Task: estimate the r2SCAN+rVV10 result for HF (one molecule) on free-standing h-BN monolayer with a mono-H-terminated 13-atom pore (the three rings about one B, 9 rim atoms) (translocation transition state) (remark: within the noise).
Answer: guest harmonic frequency ω (5th highest mode, fixed sheet) 25 cm^-1 and magnitude of the imaginary frequency along the path for a fixed sheet 75 cm^-1

Q: What does r2SCAN+rVV10 give for one Cl atom on defective freestanding ML h-BN (single V_N) (at the saddle point for crossing the sheet, with one of the relaxed defect's two inequivalent sides defined as upper)?
A: The highest harmonic vibrational frequency of the guest (sheet fixed) is 500 cm^-1, the 2nd highest guest harmonic frequency in the rigid-sheet approximation is 428 cm^-1 and the 3rd highest normal-mode wavenumber of the guest with the substrate frozen, imaginary modes negative is -145 cm^-1.